DFT results

[PBEsol] InGa2Se2 (Cm), keeping the InGa2Te2 lattice: near-Fermi-level density of states (DOS, window half-width ≈ 0.2 eV) = 0.308 states/eV per atom
[r²SCANh+SOC] Hg3Zn4S7 (I-4m2): calculated direct band gap = 1.660 eV
[r2SCAN] Rb2HfCl6 (P-3m1): static dielectric constant κ = 8.1
[r2SCAN] BaMgZnAl (F-43m), at 1.5 GPa: lowest zone-center optical phonon frequency (negative if imaginary) = 91.66 cm⁻¹
[PBEsol] Hf2ZnCu (P4/mmm): bulk modulus K = 133 GPa
[PBEsol] RbCsBr2 (R-3m) (remark: without LO-TO splitting): highest phonon wavenumber at q = 0 (without LO–TO splitting) = 84 cm⁻¹
[MACE-MPA-0 (machine-learned potential)] VCoSi (P-62m): lowest zone-center optical phonon frequency (negative if imaginary) = 118.1 cm⁻¹
[OFR2] Pt5InP (P4/mmm): E_f = -0.46 eV atom⁻¹
[LDA] rock-salt magnesium selenide (Fm-3m): volume per atom = 19.6 Å³ per atom
[r2SCAN] MgTiPt6 (P4/mmm): bulk resistivity at room temperature = 18.8 μΩ·cm
[N12-SX] Ba3Sr3As2PBr3 (Cm): calculated VBM–CBM gap = 2.06 eV
[PBEsol] KCd2InTeSe3 (Cm): E_f = -0.59 eV atom⁻¹
[r2SCAN] BaPtInSn2 (Imm2), -0.8% biaxial strain in the (001) plane: calculated VBM–CBM gap = 0.00 eV
[MACE-MPA-0 (machine-learned potential)] In5As4Sb (R3m), keeping the In5P4Sb lattice (remark: without LO-TO splitting): highest phonon wavenumber at q = 0 (without LO–TO splitting) = 237 cm⁻¹
[r2SCAN] GaAl2As3 (Imm2), at 2 GPa: lattice parameter along the a axis = 3.980 Å, lattice parameter b = 11.94 Å, unit cell dimension c = 5.624 Å, crystal density = 4.331 g/cc, mean nearest-neighbor separation = 2.436 Å, min. Al–1NN distance = 2.435 Å
[MACE-MPA-0 (machine-learned potential)] Ag4Ge2TeS5 (Cm): E_f = -0.20 eV atom⁻¹